{"compound": "CH4 adsorbed on Al/Rh-terminated RhAl(110) precovered with 7.9 CH3 per nm²", "system": "1.01 nm² cell", "method": "optB88-vdW//rev-vdW-DF2", "remark": "the same calculation in rev-vdW-DF2 missed its lab check on clean surfaces", "adsorption energy E_ads (negative = bound) [eV]": -0.16, "change in adsorption energy relative to the clean surface (positive = weaker binding) [eV]": 0.00}
{"compound": "atomic N adsorbed on GaN(0001), with three Cl for every four top Ga atoms", "system": "coverage 0.95 per nm²", "method": "RPBE-D3//r2SCAN+rVV10", "remark": "not checked against measurements; the slab has an unscreened polarization field; at best metastable, as a reacted form is lower in r2SCAN+rVV10; a bond of the surface opens", "adsorption energy (negative if bound) [eV]": -1.70, "adsorption energy per half N₂ molecule consumed, free N₂ as reference [eV]": 3.36}
{"compound": "Si₂H₆ on Ir(211) with 1.6 hfac nm⁻² preadsorbed", "system": "1.82 nm² cell, hfac: hexafluoroacetylacetonate", "method": "r2SCAN+rVV10//rev-vdW-DF2", "remark": "the same calculation in rev-vdW-DF2 missed its lab check on clean surfaces; it may split as it lands", "adsorption energy E_ads (negative = bound) [eV]": -0.49}
{"compound": "H₂ adsorption on NiSi(111) terminated by both Ni and Si, bearing 1.9 preadsorbed ethylcyclopentadienyl ligands per nm²", "system": "1.54 nm² cell", "method": "RPBE//rev-vdW-DF2", "remark": "the same calculation in rev-vdW-DF2 missed its lab check on clean surfaces", "adsorption energy E_ads (negative = bound) [eV]": 0.01}
{"compound": "adsorbed Cl atom on the Si-terminated NbSi₂(101̄2) surface precovered with 3.9 N(CH₃)₂/nm²", "system": "1.53 nm² cell", "method": "r2SCAN+rVV10//rev-vdW-DF2", "remark": "the same calculation in rev-vdW-DF2 missed its lab check on clean surfaces; the surface itself rearranges", "adsorption energy E_ads (negative = bound) [eV]": -3.72, "change in adsorption energy relative to the clean surface (positive = weaker binding) [eV]": 0.09}
{"compound": "WOCl₄ on Si-terminated tetragonal WSi₂(112) with 5.6 preadsorbed I atoms per nm²", "system": "1.24 nm² cell", "method": "optB88-vdW//rev-vdW-DF2", "remark": "the same calculation in rev-vdW-DF2 missed its lab check on clean surfaces; the surface itself rearranges; the layer rearranges into a higher form than its reference, and a lower one may exist; the layer has a lower arrangement that the search missed; may include a further rebuilding of the surface", "adsorption energy E_ads (negative = bound) [eV]": -0.86}
{"compound": "O₃ on the methylcyclopentadienyl-modified Rh(211) slab (initial MeCp surface density 1.7 per nm²)", "system": "1.78 nm² cell", "method": "RPBE//rev-vdW-DF2", "remark": "the same calculation in rev-vdW-DF2 missed its lab check on clean surfaces; an adsorbed state may be short-lived; it may split as it lands; the layer has a lower arrangement that the search missed", "adsorption energy E_ads (negative = bound) [eV]": -2.63}
{"compound": "Pt(MeCp)Me3 adsorbed on Si(100)-(2×1), with one NH2 and one H on each dimer, and every NH2 on the same side of the row", "system": "coverage 0.85 per nm², intact", "method": "ωB97M-V//r2SCAN+rVV10", "remark": "not checked against measurements", "adsorption energy (negative if bound) [eV]": -0.76}